First-principles data

Compound & Symmetry & System & Functional & Remark & γ_surf [J m-2] \\
\hline
GaAl₂P₂Sb (100) surface & #119 & 8.0 Å film & DFT (LDA) & doubtful: it includes the strain energy of another functional's geometry & 0.8 \\
Ge₂SbTe₄ (110) surface & #12 & 7.8 Å film & DFT-HSE06 & doubtful: it includes the strain energy of another functional's geometry & 0.2 \\
Ti₃Ir₂Zn₃ (10-10) surface & #189 & 18.1 Å film & DFT-HSE06 & doubtful: it includes the strain energy of another functional's geometry & 2.4 \\
TiMo₆ (001) surface & #69 & 15.4 Å film & N12 & doubtful: it includes the strain energy of another functional's geometry & 3.1 \\
Ti₄FeRh (101) surface & #123 & 11.4 Å film & DFT-r2SCAN & - & 2.5 \\
Sr₆PtBi₂ (10-10) surface & #189 & 7.6 Å film & DFT-HSE06 & doubtful: it includes the strain energy of another functional's geometry & 0.4 \\
SrRh₂Sn₂ (100) surface & #129 & 4.5 Å film & DFT-HSE06 & doubtful: it includes the strain energy of another functional's geometry & 1.0 \\
NpAs2 & P4/nmm & (100) surface, 9.8 Å film & DFT-HSE06 & doubtful: it includes the strain energy of another functional's geometry & 1.3 \\
Sc3AuAl2 & P4/mmm & (110) surface, 9.6 Å film & PET-OMat-S (machine-learned potential) & - & 1.2 \\
TiCrAlC (11-20) surface & #187 & 5.8 Å film & DFT-r2SCAN & - & 2.5 \\
Li₂SrGeS₄ (100) surface & #121 & 13.0 Å film & SOGGA & doubtful: it includes the strain energy of another functional's geometry & 0.5 \\
Hf₄C₃N (110) surface & #123 & 6.9 Å film & rev-vdW-DF2 & doubtful: it includes the strain energy of another functional's geometry & 2.2 \\
Ga₄NPAs₂ (100) surface & #121 & 13.3 Å film & DFT-PBEsol & - & 1.2 \\
La₃Cr₂N₆ (101) surface & #139 & 3.7 Å film & DFT-r2SCAN & - & 1.1 \\
Mg₂Cu₃P (10-10) surface & #194 & 12.9 Å film & DFT-r2SCAN & - & 1.2 \\
PbSn₄SeTe₄ (100) surface & #139 & 6.6 Å film & SevenNet-0 (machine-learned potential) & - & 0.3 \\